According to r²SCAN, the (100) surface of Pd3Pb2As (Cmc21) has a r²SCAN adsorption energy of C of 4.121 eV, a *CH3 adsorption energy ΔE from r2SCAN of 1.16 eV and a ΔE(C*) − ΔE(CH3*) computed with r2SCAN of 2.96 eV.
According to r²SCAN, the (102) facet of tetragonal CuBe2InS4 (copper beryllium indium sulfide) (I-42m) has a surface energy of 0.56 J/m².
According to r2SCAN+rVV10, the (13-3) surface of Zn3Te2Se (Cc) has a surface energy of 0.46 J/m².
At the HSE level, orthorhombic BaFe2O4 (barium iron oxide) (Cmc2_1) shows a calculated VBM–CBM gap of 4.69 eV.
At the r²SCAN level, rhombohedral LuSc(BO3)2 (R-3) shows a heat of formation of -3.30 eV per atom.
According to HSE06+D3, rhombohedral As2Te3 has a calculated minimum direct energy gap of 0.28 eV, a calculated Eg (with SOC) of 0.00 eV, a ρ_calc of 6.83 g/cc and a ΔE vs. competing phases of 10 meV/atom. When As2Te3 (C2/m) is measured, the band gap is 1.0 eV (298 K). When As2Te3 (monoclinic, C2/m) is measured, the density is 6 g/cm³ (single crystal, 293 K).
At the HSE level, rhombohedral CuGeAsTe (R3m) shows a heat of formation of -0.08 eV per atom.
According to r2SCAN+rVV10, theta-Al2O3 (C2/m) has a G-modulus of 114 GPa and an E-modulus of 288 GPa. Experiment gives Al2O3 (R-3c) a shear modulus of 163 GPa (ceramic, pore-free) and a Young's modulus of 390 GPa (99.5% Al2O3 ceramic).